Calculated properties

Q: What does RPBE//r2SCAN+rVV10 give for the reaction GeH3Cl(g) → GeH3* + Cl* (dissociative adsorption; GeH3 goes to the Ge rest atom and Cl to the Ge adatom) at an adatom and the nearest rest atom (bare Ge and bare Ge) on bare Ge(111)-(2×2) surface with adatoms (surface supercell of 1.66 nm²) (remark: not checked against measurements)?
A: The reactant adsorption energy (negative if bound) is 0.19 eV and the reaction energy from separated reactants to product is -0.75 eV.

Task: estimate the RPBE//r2SCAN+rVV10 result for the etch step (*Si)(*SiH)2Si• + CHF3(g) → (*Si)(*SiH)2SiF + CHF2(g) (the dangling bond taking F from CHF3) on Si(110) surface with each topmost Si atom bonded to one H atom (in-plane cell area of 1.25 nm²) (remark: not checked against measurements).
Answer: E_ads of the reactant (negative if bound) 0.10 eV, ΣE(isolated products) − ΣE(isolated reactants) -0.28 eV, ΔE_rxn from isolated reactants to adsorbed products (before desorption) -0.20 eV and desorption energy of the gas-phase product -0.08 eV

Q: What does HSE06-D3(BJ)//r2SCAN+rVV10 give for the etch step (*O)SiF3 + FNO(g) → *ONO + SiF4(g) (FNO breaking the last Si-O back bond; once the site has reacted with 2 HF) on SiO2 (amorphous, F coverage 4.1 nm⁻²) (surface Si with pre-reaction bonds to F of 1.56, 1.57 and 1.57 Å and to O of 1.60 Å, of which the 1.60 Å one breaks, lateral cell area 1.45 nm²) (remark: not checked against measurements; one patch of a glass that a learned potential made; one site of one small amorphous model; the surface is metastable, as it has a lower form)?
A: The E_ads of the reactant (negative if bound) is -0.35 eV, the ΣE(isolated products) − ΣE(isolated reactants) is 0.30 eV, the overall reaction energy at the best site identified (reactants and products both separated) is 0.05 eV and the ΔE_rxn from isolated reactants to adsorbed products (before desorption) is 0.21 eV.

Q: What does HSE06-D3(BJ)//r2SCAN+rVV10 give for the ligand transfer F* + TiCl4 → Cl* + TiFCl3, which hands Cl to a top Al atom (originally bonded to 6 F; already with 1 Cl in place of as many F) on α-AlF3(01-12) at the hexacoordinated surface site (cell area 1.92 nm²) (remark: not checked against measurements)?
A: The reactant adsorption energy before reaction (negative means binding) is -1.51 eV.

Q: What does RPBE//r2SCAN+rVV10 give for the reaction N2H4(g) → NH2* + NH2* (dissociative adsorption; NH2 goes to the N atom and NH2 to the In atom) at two top atoms that face each other across a trough (bare In and bare N) on clean InN(10-10) (1.61 nm² cell) (remark: not checked against measurements)?
A: The reactant adsorption energy (negative if bound) is -1.03 eV and the reaction energy from separated reactants to product is -1.20 eV.

Task: estimate the HSE06-D3(BJ)//r2SCAN+rVV10 with a CCSD(T) cluster correction result for the reaction N-H* + SiMe(OMe)3 → N-SiMe(OMe)2* + MeOH (first ligand exchange) on β-Si3N4(0001) with respective NH2 and NH surface densities of 6.0 and 6.0 nm⁻² (simulation cell of area 1.50 nm²) (remark: not checked against measurements).
Answer: E_ads before reaction (negative = bound) -0.69 eV, final-state energy with the by-product desorbed, referenced to the isolated reactants -0.15 eV, E(adsorbed products before desorption) − E(separated reactants) -0.25 eV and desorption energy of the gas-phase product 0.09 eV

Task: estimate the rev-vdW-DF2//r2SCAN+rVV10 result for the reaction NH3(g) + C2H5* → NH2* + C2H6(g) (exchange with a surface group; the molecule's H atom bonds to the surface group's C atom, and the rest of the molecule stays on the surface) at a surface Al atom on AlN(0001) with co-adsorbed H on surrounding sites (H-covered to 0.75 monolayer, next to an H-covered Al, 1.00 nm² periodic surface cell) (remark: not checked against measurements).
Answer: reactant adsorption energy (negative if bound) -2.35 eV, energy change on going from the separated reactants to the separated products -1.38 eV, energy of reaction from isolated reactants to adsorbed products, before any product desorbs -1.94 eV and desorption energy of the gaseous product 0.56 eV

Task: estimate the RPBE//r2SCAN+rVV10 result for the reaction O-H* + CoCp(CO)2 → O-Co(CO)2* + CpH (first ligand exchange) on hydroxylated monoclinic HfO2(-111) surface with terminal and bridging OH densities of 2.3 and 2.3 nm⁻², respectively (surface supercell of 1.31 nm²) (remark: not checked against measurements).
Answer: reactant adsorption energy (negative if bound) 0.48 eV, energy change on going from the separated reactants to the separated products 1.16 eV, ΔE_rxn from the separated reactants to the separated products, at the most favourable site found 1.17 eV, energy of reaction from isolated reactants to adsorbed products, before any product desorbs 1.59 eV and desorption energy of the gaseous product -0.43 eV

Q: What does r2SCAN+rVV10 give for the reaction SiH2Cl2 → SiH2Cl* + Cl* (dissociative adsorption) on bare Cu(110) surface (surface supercell of 1.08 nm²) (remark: not checked against measurements)?
A: The reactant adsorption energy (negative if bound) is -1.37 eV and the energy of reaction from isolated reactants to product, at the best site identified is -2.17 eV.

Task: estimate the rev-vdW-DF2//r2SCAN+rVV10 result for the etch step *GaF + *NH + HF(g) → *GaF-F + *NH-H (HF splitting its H-F bond over GaF and NH) on (10-10) face of GaN with one F adsorbed on each topmost Ga site and one H on each topmost N site (in-plane cell area of 0.99 nm²) (remark: not checked against measurements).
Answer: E_ads of the reactant (negative if bound) -0.52 eV and product energy relative to the separated reactants 0.89 eV

Task: estimate the r2SCAN+rVV10 result for the ligand transfer F* + Zn(C2H5)2 → C2H5* + ZnF(C2H5), which hands C2H5 to a top Al atom (originally bonded to 2 O and 2 F) on amorphous Al2O3 with 7.2 F per nm² (1.11 nm² cell) (remark: not checked against measurements; one patch of a glass that a learned potential made; the surface is metastable, as it has a lower form).
Answer: reactant adsorption energy before reaction (negative means binding) -0.83 eV, energy change of reaction, separated reactants to products after desorption 0.66 eV, energy of reaction from the isolated reactants to the adsorbed products, without desorption -0.55 eV and product desorption energy 1.21 eV

Task: estimate the rev-vdW-DF2//r2SCAN+rVV10 result for the reaction SiH2(g) + H* → SiH3* (insertion in a surface bond) at a surface Si atom on 2×1 reconstructed (001) surface of 3C-SiC covered with H (surface supercell of 1.52 nm²) (remark: not checked against measurements; a structure isn't fully relaxed).
Answer: reactant adsorption energy (negative if bound) -1.00 eV and reaction energy from separated reactants to product -2.48 eV

Task: estimate the HSE06-D3(BJ)//r2SCAN+rVV10 result for the reaction O-Sn(NMe2)3* + H2O → O-Sn(NMe2)2(OH)* + HNMe2 (co-reactant's ligand exchange; following O-H* + Sn(NMe2)4 → O-Sn(NMe2)3* + HNMe2; the grafted Sn is bonded to one O and one OH of the surface) on hydroxylated β-Ga2O3(010) surface (5.8 terminal OH nm⁻², 5.8 bridging OH nm⁻²) (surface supercell of 1.37 nm²) (remark: not checked against measurements; the reference surface relaxed to a lower form).
Answer: reactant adsorption energy (negative if bound) -0.77 eV, energy change on going from the separated reactants to the separated products -0.20 eV, ΔE_rxn from the separated reactants to the separated products, at the most favourable site found -0.53 eV and energy of reaction from isolated reactants to adsorbed products, before any product desorbs 0.00 eV

Task: estimate the HSE06-D3(BJ)//r2SCAN+rVV10 with a CCSD(T) cluster correction result for the etch step (*Ge)2(*SiH)Ge• + CH3F(g) → (*Ge)2(*SiH)GeF + CH3(g) (the dangling bond taking F from CH3F) on (100)-oriented Si0.5Ge0.5 with a 2×1 surface whose dimer atoms each carry one H (in-plane cell area of 1.22 nm²) (remark: not checked against measurements; one random arrangement of the alloy).
Answer: E_ads of the reactant (negative if bound) -0.20 eV, ΣE(isolated products) − ΣE(isolated reactants) 0.02 eV, ΔE_rxn from isolated reactants to adsorbed products (before desorption) -0.12 eV and desorption energy of the gas-phase product 0.14 eV

Task: estimate the rev-vdW-DF2//r2SCAN+rVV10 result for the reaction O-H* + Ta(NtBu)(NEt2)3 → O-Ta(NtBu)(NEt2)2* + HNEt2 (first ligand exchange) on hydroxylated monoclinic ZrO2(-111), with 4.5 bridging OH per nm² (1.33 nm² cell) (remark: not checked against measurements).
Answer: reactant adsorption energy (negative if bound) -1.03 eV, energy change on going from the separated reactants to the separated products -1.85 eV, ΔE_rxn from the separated reactants to the separated products, at the most favourable site found -2.18 eV, energy of reaction from isolated reactants to adsorbed products, before any product desorbs -2.13 eV and desorption energy of the gaseous product 0.28 eV

Task: estimate the HSE06-D3(BJ)//r2SCAN+rVV10 result for the ligand transfer F* + CCl4 → Cl* + CFCl3, which hands Cl to the added Zr atom (originally bonded to 6 F) on β-ZrF4(100) with one added ZrF4 unit (1.54 nm² cell) (remark: not checked against measurements).
Answer: reactant adsorption energy before reaction (negative means binding) -0.39 eV, energy change of reaction, separated reactants to products after desorption 0.17 eV, energy of reaction from the isolated reactants to the adsorbed products, without desorption -0.21 eV, product desorption energy 0.38 eV and net reaction energy including product desorption, relative to the separated reactants, for the lowest-energy surface form found 0.02 eV

Q: What does r2SCAN+rVV10 give for the ligand transfer O* + MoF6 → O-MoF5* + F*, which hands F to a top In atom (originally bonded to 5 O) on bare bixbyite In2O3(111) (1.78 nm² cell) (remark: not checked against measurements)?
A: The reactant adsorption energy before reaction (negative means binding) is -1.94 eV.

Q: What does rev-vdW-DF2//r2SCAN+rVV10 give for the reaction SiH2(g) → SiH2* (addition to dangling bonds; the Si atom bridges the two sites) at two neighbouring top atoms (bare C and bare C) on otherwise H-terminated diamond (111) surface (surface supercell of 0.88 nm²) (remark: not checked against measurements; a structure isn't fully relaxed; its electronic state is in doubt; one of the step's bonds has already formed)?
A: The reactant adsorption energy (negative if bound) is -2.74 eV.

Q: What does r2SCAN+rVV10 give for the reaction H2O(g) → OH* + H* (dissociative adsorption; OH goes to the Ga atom and H to the As atom) at two bonded surface atoms (bare Ga and bare As) on clean GaAs(111)A-2×2 (1.66 nm² cell) (remark: not checked against measurements)?
A: The reactant adsorption energy (negative if bound) is -0.53 eV and the reaction energy from separated reactants to product is -0.24 eV.

Task: estimate the rev-vdW-DF2//r2SCAN+rVV10 result for the reaction SiH3(NiPr2) → SiH3* + NiPr2* (dissociative adsorption) on TiN(100) clean surface (surface supercell of 1.16 nm²) (remark: not checked against measurements; its electronic state is in doubt).
Answer: reactant adsorption energy (negative if bound) -1.34 eV and reaction energy from separated reactants to product -0.08 eV